First-principles data

Crystal  Symmetry  Functional  Highest zone-centre vibration of the computed cell [cm⁻¹]  Energy relative to the I4mm order [meV/atom]
BaSrHfS4  Cmcm, #63  GGA-PBEsol  478.4  0.628